Within DFT (PBEsol), SrPb2Te3 [P-3m1] (remark: without LO-TO splitting) is found to have a highest zone-center phonon frequency of 136 cm⁻¹.
Sc<sub>2</sub>Sr<sub>2</sub>O<sub>5</sub> [P4/mmm, #123] was studied in r²SCAN+D3(BJ) (remark: without LO-TO splitting), where its highest zone-center phonon frequency equals 789 cm⁻¹.